Calculated properties

Q: What does harmonic transition-state theory on rev-vdW-DF2 give for Mo(NH3)Cl2_ads → MoCl2_ads + NH3_ads on Mo2N(001) (β phase, Mo/N surface termination) (remark: this method missed its lab check on barriers)?
A: The log10 of the forward rate constant in s⁻¹ (200 °C) is 4.7, the log10 of the forward rate constant in s⁻¹ (300 °C) is 6.3 and the log10 of the forward rate constant in s⁻¹ (400 °C) is 7.4.

Task: estimate the harmonic transition-state theory on optB88-vdW//rev-vdW-DF2 result for decomposition of adsorbed Al(C2H5)3Cl to adsorbed Al(C2H5)2Cl and adsorbed C2H5 on Al/Co-terminated CoAl(110) (remark: the same calculation in rev-vdW-DF2 missed its lab check on barriers; close to its periodic image, so may depend on the cell's size; the barrier may be too low, as DFT didn't follow the whole path).
Answer: log10 of the forward rate constant in s⁻¹ (200 °C) 12.3, log10 of the forward rate constant in s⁻¹ (300 °C) 12.5, log10 of the forward rate constant in s⁻¹ (400 °C) 12.6 and log10 of the backward rate constant in s⁻¹ (300 °C, per site at unit coverages) 3.7

Q: What does harmonic transition-state theory on rev-vdW-DF2 give for the reaction CH3NC(CH3)NCH2* + O* → CH3NC(CH3)NCH* + OH* on Ru(10-11) (remark: this method missed its lab check on barriers)?
A: The log10 of the forward rate constant in s⁻¹ (200 °C, per site at unit coverages) is 0.3, the log10 of the forward rate constant in s⁻¹ (300 °C, per site at unit coverages) is 2.6, the log10 of the forward rate constant in s⁻¹ (400 °C, per site at unit coverages) is 4.2 and the log10 of the backward rate constant in s⁻¹ (300 °C, per site at unit coverages) is 3.0.

Task: estimate the harmonic transition-state theory on r2SCAN+rVV10//rev-vdW-DF2 result for *CH3C(C)OH → *CH3C(C)O + *H over Ir(111) (remark: the same calculation in rev-vdW-DF2 missed its lab check on barriers).
Answer: log10 of the forward rate constant in s⁻¹ (200 °C) 9.7, log10 of the forward rate constant in s⁻¹ (300 °C) 10.4, log10 of the forward rate constant in s⁻¹ (400 °C) 10.9 and log10 of the backward rate constant in s⁻¹ (300 °C, per site at unit coverages) 10.1

Task: estimate the harmonic transition-state theory on optB88-vdW//rev-vdW-DF2 result for the reaction Rh(CO)* → Rh* + CO* on Rh(211) (remark: the same calculation in rev-vdW-DF2 missed its lab check on barriers).
Answer: log10 of the forward rate constant in s⁻¹ (200 °C) 10.9, log10 of the forward rate constant in s⁻¹ (300 °C) 11.3, log10 of the forward rate constant in s⁻¹ (400 °C) 11.5 and log10 of the backward rate constant in s⁻¹ (300 °C, per site at unit coverages) 10.5

Q: What does harmonic transition-state theory on rev-vdW-DF2 give for the elementary step CH2C(C)CH2* → CH2CCH2* + C* on Al-terminated θ-phase CuAl2(001) (remark: this method missed its lab check on barriers; the surface itself rearranges; the saddle has no imaginary mode on a rigid slab; a much lower path may exist)?
A: The log10 of the forward rate constant in s⁻¹ (200 °C) is -5.3, the log10 of the forward rate constant in s⁻¹ (300 °C) is -2.0 and the log10 of the forward rate constant in s⁻¹ (400 °C) is 0.2.

Q: What does harmonic transition-state theory on optB88-vdW//rev-vdW-DF2 give for the decomposition step of surface-bound cyclic CH2CH2CH2CH2CH to cyclic CH2CH2CH2CHCH plus adsorbed H on Al/Ir-terminated IrAl(110) (remark: the same calculation in rev-vdW-DF2 missed its lab check on barriers)?
A: The log10 of the forward rate constant in s⁻¹ (200 °C) is 7.3, the log10 of the forward rate constant in s⁻¹ (300 °C) is 8.2, the log10 of the forward rate constant in s⁻¹ (400 °C) is 8.8 and the log10 of the backward rate constant in s⁻¹ (300 °C, per site at unit coverages) is 1.8.

Task: estimate the harmonic transition-state theory on RPBE//rev-vdW-DF2 result for the reaction TaCp(CO)4* → TaCp(CO)3* + CO* on Al-terminated Al3Ta(110) precovered with 17.2 Al per nm² (simulation cell of 1.86 nm² in the surface plane) (remark: may be too fast, as any rise to the separated fragments isn't counted; the reactant is unbound in this method, so this means little).
Answer: log10 of the forward rate constant in s⁻¹ (200 °C) 8.3, log10 of the forward rate constant in s⁻¹ (300 °C) 9.2 and log10 of the forward rate constant in s⁻¹ (400 °C) 9.8

Task: estimate the harmonic transition-state theory on optB88-vdW//rev-vdW-DF2 result for Zn(C2H5)* → Zn* + C2H5* on Mo(110) (remark: the same calculation in rev-vdW-DF2 missed its lab check on barriers).
Answer: log10 of the forward rate constant in s⁻¹ (200 °C) 9.6, log10 of the forward rate constant in s⁻¹ (300 °C) 9.9, log10 of the forward rate constant in s⁻¹ (400 °C) 10.2 and log10 of the backward rate constant in s⁻¹ (300 °C, per site at unit coverages) 5.3

Q: What does harmonic transition-state theory on RPBE//rev-vdW-DF2 give for MoCl5* dissociation to MoCl4* + Cl* over Si-precovered, Si-terminated tetragonal MoSi2(112) (16.9 adatoms/nm²) (simulation cell of 1.24 nm² in the surface plane) (remark: the surface itself rearranges; the layer rearranges into a lower form than its reference; the layer has a lower arrangement that the search missed; counts from the reactant's rearranged layer; the top may be too high, as its layer is in a higher form than the reactant's; may be too fast, as any rise to the separated fragments isn't counted)?
A: The log10 of the forward rate constant in s⁻¹ (200 °C) is 5.1, the log10 of the forward rate constant in s⁻¹ (300 °C) is 6.5 and the log10 of the forward rate constant in s⁻¹ (400 °C) is 7.4.

Q: What does harmonic transition-state theory on r2SCAN+rVV10//rev-vdW-DF2 give for the surface reaction Mo(PF3)4_ads → Mo(PF3)3_ads + PF3_ads on Mo3Si(110), Si termination (remark: the same calculation in rev-vdW-DF2 missed its lab check on barriers)?
A: The log10 of the forward rate constant in s⁻¹ (200 °C) is 2.8, the log10 of the forward rate constant in s⁻¹ (300 °C) is 4.8, the log10 of the forward rate constant in s⁻¹ (400 °C) is 6.3 and the log10 of the backward rate constant in s⁻¹ (300 °C, per site at unit coverages) is -6.8.

Task: estimate the harmonic transition-state theory on RPBE//rev-vdW-DF2 result for surface decomposition of SiBr2Cl2* to SiBr2Cl* + Cl* on the Si termination of TaSi2(10-12) (remark: the reactant is unbound in this method, so this means little).
Answer: log10 of the forward rate constant in s⁻¹ (200 °C) 2.5, log10 of the forward rate constant in s⁻¹ (300 °C) 4.2 and log10 of the forward rate constant in s⁻¹ (400 °C) 5.4